Calculated properties

MgZnK2F6 in Fm-3m
functional: HSE06
remark: doubtful
hole eff. mass (directional harmonic avg.): 4.670 m₀

MgLi2SnS4 in I-42m
functional: PBEsol
remark: doubtful
hole eff. mass (directional harmonic avg.): 0.706 m₀